1. monoclinic Ti3Rh2Pt2 (001) in C2/m, thickness t = 18.8 Å: PET-OMat-S (machine-learned potential) surface energy 1.84 J/m²
2. orthorhombic SrScCuSSe2 (110) in Cmcm, thickness t = 3.7 Å: DFT (r2SCAN) surface energy 0.75 J/m²
3. hexagonal Be2Ru (10-10) in P63/mmc, thickness t = 3.7 Å: DFT (r2SCAN) surface energy 3.08 J/m²
4. delta-Pd2Al3 (11-20), thickness t = 4.2 Å: optB88-vdW (remark: doubtful: it includes the strain energy of another functional's geometry) surface energy 1.43 J/m²
5. triclinic Au13Cu2 (110) in P-1, thickness t = 7.9 Å: DFT-PBEsol surface energy 1.25 J/m²
6. hexagonal Sr2Pt3Zn6 (10-10) in P-62m, thickness t = 6.7 Å: PET-OMat-S (machine-learned potential) surface energy 0.76 J/m²
7. orthorhombic ScHfGe4 (010) in Amm2, thickness t = 3.8 Å: PET-OMat-S (machine-learned potential) surface energy 1.32 J/m²
8. tetragonal ThNCl (100) in P4/nmm, thickness t = 12.1 Å: hybrid DFT (HSE06) surface energy 0.90 J/m²
9. Cr2Pd2C in R-3m, (10-11) surface, 9.6 Å film: HSEsol (remark: doubtful: it includes the strain energy of another functional's geometry) surface energy 0.15 J/m²
10. tetragonal Sc2N (001) in I41/amd, thickness t = 7.1 Å: DFT-PBEsol surface energy 1.37 J/m²
11. monoclinic Sn5S6 (010) in C2/m, thickness t = 11.2 Å: MACE-MPA-0 (machine-learned potential) surface energy 0.40 J/m²
12. CaMg3Cu3 in P63/m, (0001) surface, 8.4 Å film: DFT (r2SCAN) surface energy 0.89 J/m²
13. trigonal MgZn3Te4 (11-20) in P3m1, thickness t = 10.8 Å: GAM (remark: doubtful: it includes the strain energy of another functional's geometry) surface energy 0.17 J/m²
14. MoAl in Fd-3m, (001) surface, 7.7 Å film: EAM (force field) surface energy 1.64 J/m²
15. tetragonal ZrW4Mo5 (110) in P4/mmm, thickness t = 8.9 Å: hybrid DFT (HSE06) (remark: doubtful: it includes the strain energy of another functional's geometry) surface energy 3.17 J/m²
16. rhombohedral Ti2AlC (11-20) in R3m, thickness t = 4.5 Å: HISS (remark: doubtful: it includes the strain energy of another functional's geometry) surface energy 2.74 J/m²
17. YSi2 in P6/mmm, (10-11) surface, 10.4 Å film: PET-MAD-S 1.6 (machine-learned potential) surface energy 0.67 J/m²
18. orthorhombic Ni2AgCu5 (110) in Pmm2, thickness t = 6.2 Å: SevenNet-0 (machine-learned potential) surface energy 1.25 J/m²
19. orthorhombic Ni2GaGe2 (100) in Pmmn, thickness t = 8.0 Å: SG4 (remark: doubtful: it includes the strain energy of another functional's geometry) surface energy 1.07 J/m²
20. Ba6Pd2Zn in P-31m, (11-20) surface, 11.8 Å film: MACE-MPA-0 (machine-learned potential) surface energy 0.32 J/m²
21. hexagonal EuHgPb (10-10) in P63mc, thickness t = 12.9 Å: hybrid DFT (HSE06) (remark: doubtful: it includes the strain energy of another functional's geometry) surface energy 0.78 J/m²
22. double perovskite Ba2YMoO6 (110), thickness t = 11.8 Å: r²SCAN+SOC (remark: doubtful: it includes the strain energy of another functional's geometry) surface energy 1.35 J/m²
23. hexagonal MgCuAs (11-20) in P63mc, thickness t = 4.1 Å: hybrid DFT (HSE06) (remark: doubtful: it includes the strain energy of another functional's geometry) surface energy 0.91 J/m²
24. TiTaO4 in P21/c, (001) surface, 10.1 Å film: hybrid DFT (HSE06) (remark: doubtful: it includes the strain energy of another functional's geometry) surface energy 1.32 J/m²
25. Ti6C5O in C2/m, (010) surface, 4.5 Å film: hybrid DFT (HSE06) (remark: doubtful: it includes the strain energy of another functional's geometry) surface energy 4.49 J/m²
26. tetragonal WCr (001) in P4/nmm, thickness t = 12.0 Å: DFT (LDA) (remark: doubtful: it includes the strain energy of another functional's geometry) surface energy 4.19 J/m²
27. tetragonal Sc3Zr (110) in P4/mmm, thickness t = 9.0 Å: HSEsol (remark: doubtful: it includes the strain energy of another functional's geometry) surface energy 1.28 J/m²
28. tetragonal CaCu2GeSe4 (100) in I-42m, thickness t = 12.2 Å: DFT (LDA) (remark: doubtful: it includes the strain energy of another functional's geometry) surface energy 0.83 J/m²
29. LuScO2 in R-3m, (11-20) surface, 6.9 Å film: r²SCAN+rVV10 surface energy 1.33 J/m²
30. rhombohedral SrLa2P (11-20) in R3m, thickness t = 8.1 Å: MACE-MPA-0 (machine-learned potential) surface energy 0.65 J/m²
31. Ti2PdN in P63/mmc, (11-20) surface, 5.9 Å film: PET-MAD-S 1.6 (machine-learned potential) surface energy 2.36 J/m²
32. monoclinic WPt3Ni (001) in C2/c, thickness t = 8.8 Å: DFT (r2SCAN) surface energy 2.14 J/m²